Computed values

When Cu on Mg's site in MgO (Fm-3m) (net spin 2 μB at charge +1 and 1 μB at charge 0) is calculated with HSE06, the transition level above valence band (+1/0) is 1.39 eV and the transition level below conduction band (+1/0) is 5.15 eV. When a lanthanum-for-tantalum substitution in B-Ta<sub>2</sub>O<sub>5</sub> is calculated with HSE06 (remark: this charge state isn't settled), the distance from the La atom to its nearest neighbour, O (charge +4) is 2.23 Å and the displacement of the La atom from the lattice site (charge +4) is 0.58 Å. We ran B3LYP-D4/C-PCM on the second transition state in the aqueous cleavage of the Ge-Ge bond of Ge(OGeH3)(GeH3)2-GeH3 (a cluster model of germanium under its native oxide) by HF (3 further explicit waters, etchant at 1 mol/L, direct path with no adduct; at this point: H transfer) and found that its Ge-Ge distance (bond to the leaving group) is 4.029 Å and its magnitude of the imaginary frequency is 762 cm-1. When the reaction AlFI<sub>3</sub>* → AlI<sub>3</sub>* + F* on Al-terminated D023-ZrAl<sub>3</sub>(110) is calculated with RPBE//rev-vdW-DF2 (remark: DFT didn't follow the whole path), the activation barrier from the adsorbed reactant is 0.83 eV. We ran RPBE at r2SCAN's lattice on the nitrogen–lanthanum complex (N<sub>O</sub>–La<sub>Zr</sub>) in ordered Hf<sub>0.5</sub>Zr<sub>0.5</sub>O<sub>2</sub> (Pc) (polar orthorhombic phase, Hf and Zr in alternate (001) planes, charge +2, at a 3-fold site of O, C1 symmetry, local vibrational mode: the only one) (remark: its lab check passed, but had no case like this) and found that its harmonic wavenumber is 912 cm-1. When the 11 O atoms (those within 4 Å of the defect) at an O vacancy (charge +2; the missing O was bonded to 2 In and 2 Zn; nearest metals In at 2.1 Å, Zn at 2.4 Å, In at 2.5 Å, Zn at 2.7 Å and Zn at 2.9 Å) in amorphous phase of In-Ga-Zn-O with 5:1:3 cation stoichiometry is calculated with r2SCAN (remark: not checked against measurements; a learned potential made the glass; includes a lasting rearrangement of the glass; without the cell's charged background, about 0.2 eV higher per unit of positive charge), the mean initial-state O 1s binding-energy shift (relative to the same atoms without the defect) is 0.13 eV. When a short-circuited Cr(110)/Hf<sub>0.5</sub>Zr<sub>0.5</sub>O<sub>2</sub>(001)/Cr(110) capacitor with a polar Pca2_1 film (8 cation planes thick, ordered alloy, bcc Cr strained to fit the film, abrupt single-domain model, polarization counted from cubic fluorite, polarized from bottom to top, with one O moved from the film's outermost layer into the electrode at the top interface, one per 79 Å², neutral cell) is calculated with LDA on r2SCAN+rVV10 geometries (remark: the same calculation in r2SCAN+rVV10 missed its lab check; the electrode is strained by up to 5.4%), the energy to move that O into the electrode is 2.48 eV. When an F atom (in F4P; bonded to P; F-P 1.60 Å; one of 2 alike) of reacted PF5 (split into F4HOP (with OH from the slab, with no bond to the surface) and F (on Si)) on α-cristobalite SiO2(101) with 4.9 single silanols per nm² (coverage 0.61 per nm²) is calculated with HSE06 ΔSCF on r2SCAN+rVV10 geometries (remark: not checked against measurements; other products may be lower), the core-level F 1s binding-energy shift (relative to F bonded to P in gaseous PF5, a mean over 5 such atoms) is -2.24 eV. We ran PBEsol on the band of the umbrella of CH3 bonded to N (2 modes per cell) at the reacting site after the step SiMe3(NMe2) → SiMe3* + NMe2* on clean germanium (100) surface with p(2×2) dimer buckling (A<sub>cell</sub> = 1.3 nm²) (remark: not checked against measurements; the product may have lower forms) and found that its infrared intensity (per cell, field normal to the surface) is 2.5 km/mol. When a niobium-for-zinc substitution in cubic ordered Mg<sub>0.125</sub>Zn<sub>0.875</sub>Se (F-43m) (ordered alloy, Wyckoff position 4b, coordinated by 4 Se at an average distance of 2.47 Å) is calculated with r2SCAN, the distance from the Nb atom to its nearest neighbour, Se (charge +3) is 2.42 Å, the displacement of the Nb atom from the lattice site (charge +3) is 0.04 Å, the distance from the Nb atom to its nearest neighbour, Se (charge +2) is 2.50 Å, the displacement of the Nb atom from the lattice site (charge +2) is 0.04 Å, the distance from the Nb atom to its nearest neighbour, Se (charge +1) is 2.57 Å and the displacement of the Nb atom from the lattice site (charge +1) is 0.03 Å. We ran PBEsol on HSE06 geometries on Cd on Ga's site next to interstitial Ga in wurtzite GaN (P63mc) (charge +1, spin 1/2, about Cs symmetry, nucleus: Ga with 3 N at 1.93 to 2.02 Å, 1 Cd at 2.43 Å and 5 Ga at 2.46 to 2.60 Å, part of the defect and with the most spin) (remark: this charge is never the stable one) and found that its quadrupole coupling eQVzz/h of ⁶⁹Ga is -17.8 MHz and its net spin on the atom (in its Voronoi cell) is 0.268 electrons. When aqueous H<sub>2</sub>O<sub>2</sub>/NH<sub>3</sub> oxidation of the edge SiHF-Si bond on an H-terminated Si10 cage representing Si(100) (3 extra waters included explicitly, relative to the preassociated etchant at 1 M, multistep oxidation path) is calculated with ωB97M-V/SMD//B3LYP-D4 (remark: this method missed its lab check), the electronic energy of the reactant complex relative to the separated reactants is -37.2 kJ/mol, the electronic energy of the first transition state relative to the separated reactants (Si-O forms and H transfer) is -35.4 kJ/mol, the electronic energy of the intermediate relative to the separated reactants (adduct) is -78.3 kJ/mol, the electronic energy of the second transition state relative to the separated reactants (Si-O forms, Si-Si breaks, O-O breaks and H transfer) is -39.1 kJ/mol and the electronic energy of the product complex relative to the separated reactants is -576.4 kJ/mol.